Simulation summary

DFT (r2SCAN) run on a-GaZnO (Ga:Zn = 5:1), Ga atom (bonded to 5 O; 3.54 Å from the defect) at an O vacancy (charge +2; the missing O was bonded to 3 Ga; nearest metals Ga at 1.9 Å, Ga at 2.2 Å, Ga at 2.3 Å, Ga at 3.0 Å and Ga at 3.5 Å) (remark: such values missed their lab check; a learned potential made the glass) finished: C_Q(⁷¹Ga) = -14.3 MHz, EFG tensor asymmetry = 0.18
LAK on r²SCAN geometries run on amorphous In-Ga-Zn oxide (In:Ga:Zn = 2:3:1), Ga atom (bonded to 4 O; 3.39 Å from the defect) at interstitial H (charge -1; as a hydroxyl; nearest metals Ga at 2.6 Å, Ga at 2.6 Å, Ga at 2.8 Å, Ga at 3.4 Å and Zn at 3.4 Å) (remark: such values missed their lab check; a learned potential made the glass; it may ionize in a larger cell; metals trap two of the electrons, and in HSE06 such forms are almost never as stable as charge +1) finished: C_Q(⁷¹Ga) = 25.9 MHz
DFT (r2SCAN) run on amorphous multicomponent oxide with In, Ga and Zn cations in a mole ratio of 3:1:1, Ga atom (bonded to 5 O at 1.85 to 2.01 Å), quenched structure 8, no defects (remark: such values missed their lab check; a learned potential made the glass; the sign means little, as η is near 1) finished: C_Q(⁷¹Ga) = 22.4 MHz, EFG tensor asymmetry = 0.94
LAK on r²SCAN geometries run on amorphous Ga2O3 (a-Ga2O3), Ga atom (bonded to 5 O; 3.67 Å from the defect) at an O vacancy (charge 0; the missing O was bonded to 2 Ga; nearest metals Ga at 1.4 Å, Ga at 1.6 Å, Ga at 2.7 Å, Ga at 3.6 Å and Ga at 3.6 Å) (remark: such values missed their lab check; a learned potential made the glass) finished: C_Q(⁷¹Ga) = 13.5 MHz
HSE06 on r²SCAN geometries run on amorphous multicomponent oxide with In, Ga and Zn cations in a mole ratio of 3:2:1, Ga atom (bonded to 5 O; to 6 O without the defect; 3.68 Å from the defect) at interstitial H (charge -1; as H on metal; nearest metals Ga at 1.7 Å, In at 2.1 Å, In at 2.1 Å, In at 2.9 Å and Ga at 3.2 Å) (remark: such values missed their lab check; a learned potential made the glass; usually not the lowest form at this charge) finished: C_Q(⁷¹Ga) = -18.1 MHz
DFT (r2SCAN) run on a-GaZnO (Ga:Zn = 2:1), Ga atom (bonded to 4 O; 2.94 Å from the defect) at interstitial H (charge -1; as H on metal; nearest metals Ga at 1.6 Å, Ga at 2.5 Å, Zn at 2.6 Å, Ga at 2.9 Å and Ga at 3.1 Å) (remark: such values missed their lab check; a learned potential made the glass; usually not the lowest form at this charge; the sign means little, as η is near 1) finished: C_Q(⁷¹Ga) = 13.3 MHz, EFG tensor asymmetry = 0.96
LAK on r²SCAN geometries run on amorphous multicomponent oxide with In, Ga and Zn cations in a mole ratio of 2:1:1, Ga atom (bonded to 4 O; 2.97 Å from the defect) at interstitial H (charge -1; as a hydroxyl; nearest metals Ga at 2.4 Å, In at 2.5 Å, Ga at 2.7 Å, Zn at 2.7 Å and In at 2.7 Å) (remark: such values missed their lab check; a learned potential made the glass; metals trap two of the electrons, and in HSE06 such forms are almost never as stable as charge +1; includes a lasting rearrangement of the glass) finished: C_Q(⁷¹Ga) = -17.7 MHz
DFT (r2SCAN) run on a-GaZnO (Ga:Zn = 1:5), Ga atom (bonded to 4 O; 3.63 Å from the defect) at an O vacancy with one H 2.5 Å away (charge -1; as H on metal; the missing O was bonded to 1 Ga and 3 Zn; the metals nearest to the vacant site are Ga at 1.6 Å, Zn at 1.6 Å, Zn at 1.7 Å, Zn at 2.5 Å and Ga at 3.2 Å) (remark: such values missed their lab check; a learned potential made the glass; metals trap two of the electrons, and in HSE06 such forms are almost never as stable as charge +1) finished: C_Q(⁷¹Ga) = -18.1 MHz, EFG tensor asymmetry = 0.65
LAK on r²SCAN geometries run on amorphous multicomponent oxide with In, Ga and Zn cations in a mole ratio of 5:1:3, Ga atom (bonded to 4 O; 3.57 Å from the defect) at an O vacancy with one H 2.5 Å away (charge -1; as H on metal; the missing O was bonded to 2 In, 1 Ga and 1 Zn; the metals nearest to the vacant site are In at 1.8 Å, In at 1.9 Å, In at 2.7 Å, In at 3.3 Å and Ga at 3.6 Å) (remark: such values missed their lab check; a learned potential made the glass; it may ionize in a larger cell; metals trap two of the electrons, and in HSE06 such forms are almost never as stable as charge +1) finished: C_Q(⁷¹Ga) = 14.0 MHz
LAK on r²SCAN geometries run on amorphous multicomponent oxide with In, Ga and Zn cations in a mole ratio of 1:4:1, Ga atom (bonded to 5 O; 3.43 Å from the defect) at an O vacancy (charge 0; the missing O was bonded to 1 In and 3 Ga; nearest metals Ga at 1.5 Å, Ga at 2.0 Å, Ga at 2.4 Å, In at 2.5 Å and Ga at 3.2 Å) (remark: such values missed their lab check; a learned potential made the glass; the sign means little, as η is near 1) finished: C_Q(⁷¹Ga) = -11.9 MHz
LAK on r²SCAN geometries run on a-InGaO (In:Ga = 1:1), Ga atom (with a share of the trapped electrons; neighbours O at 1.91, 1.93 and 1.94 Å; nearest metal Ga at 2.45 Å; 1.86 Å from the defect) at an O vacancy (charge 0; the missing O was bonded to 3 Ga; nearest metals Ga at 1.4 Å, Ga at 1.9 Å, Ga at 2.3 Å, In at 3.4 Å and Ga at 3.7 Å) (remark: such values missed their lab check; a learned potential made the glass) finished: C_Q(⁷¹Ga) = -24.3 MHz, EFG tensor asymmetry = 0.49
DFT (r2SCAN) run on amorphous In-Ga-Zn oxide (In:Ga:Zn = 10:1:1), Ga atom (bonded to 5 O; 2.84 Å from the defect) at an O vacancy holding one H (charge +1; as H on metal; the missing O was bonded to 2 Ga and 1 Zn; nearest metals Ga at 1.8 Å, Zn at 1.9 Å, Ga at 2.8 Å, Ga at 3.2 Å and In at 3.5 Å) (remark: such values missed their lab check; a learned potential made the glass) finished: C_Q(⁷¹Ga) = 23.5 MHz, EFG tensor asymmetry = 0.20